Simulation summary

orthorhombic PtSi in Pnma, (100) surface, 8.4 Å film by DFT-PBEsol => average nearest-neighbor distance ⟨d$_{NN}$⟩ 2.383 angstrom, slab thickness d between the centres of the outermost atoms 7.315 angstrom, smallest interatomic separation 2.345 angstrom
Zr$_{3}$WSe$_{8}$ in #25 by DFT-PBE => average DOS within approximately ±0.4 eV of the Fermi level 0.458 states/eV per atom
W$_{2}$NbS$_{4}$Se$_{2}$ in #8, Al-for-W substitution (Al$_\text{W}$) (next to 3 S and 3 Se), 16.7% Al by GFN1-xTB (tight binding) (remark: doubtful: it relaxed to a cell whose proportions differ from the given one's by over 8%) => average DOS within approximately ±0.4 eV of the Fermi level 0.398 states/eV per atom
Sc$_{2}$GaN$_{3}$(10$\bar{1}$0) surface in #164, 10.9 Å film by HSEsol => calculated electronic band gap 1.95 eV
Ga2PSb in P3m1, (11-20) surface, 8.1 Å film by DFT-PBEsol => surface energy γ 0.45 J/m2
GaCa$_{4}$LiAs$_{4}$(0 1 0) surface in #8, 6.4 Å film by DFT-PBE => calculated electronic band gap 0.38 eV
ReMoS$_{4}$ in #51, atomically thin sheet, 3 layers by optB88-vdW => electron work function 4.70 eV
Sn3Ge3Si2 in Fmm2 by optB88-vdW => formation energy per atom 0.09 eV atom⁻¹